r²SCAN+rVV10 run on methylated amorphous SiO2 (a model of SiOCH), with 2.8 Si-CH3 and 1.4 OH per nm², MoO2Cl2 adsorbed on a full inhibitor layer of (dimethylamino)trimethylsilane (bound by SiMe3(NMe2) + H* → SiC3H9* + C2H7N; 0.7 per nm²), 1.45 nm² cell (remark: one patch of a glass that a learned potential made; the slab may have a lower form) finished: minimum interatomic distance between Mo of the adsorbed molecule and H of the substrate surface = 3.04 Å, height of the precursor Mo atom above the topmost heavy atom of the undisturbed layer = -1.1 Å, Q_Bader(adsorbate) = 0.00 e
r²SCAN+rVV10 run on amorphous Si3N4 with 4.3 NH2 and 4.3 NH per nm², bis(cyclopentadienyl)dihydridomolybdenum adsorbed, 1.16 nm² cell (remark: one patch of a glass that a learned potential made; the slab has a lower form) finished: minimum interatomic distance between Mo of the adsorbed molecule and H of the substrate surface = 2.92 Å, Q_Bader(adsorbate) = 0.03 e
r²SCAN+rVV10 run on amorphous Ta2O5 with 4.7 OH per 100 Å² of surface, Mo(C6H6)2 adsorbed, 1.27 nm² cell (remark: one patch of a glass that a learned potential made; the slab has a lower form) finished: minimum interatomic distance between Mo of the adsorbed molecule and H of the substrate surface = 2.99 Å, Q_Bader(adsorbate) = 0.11 e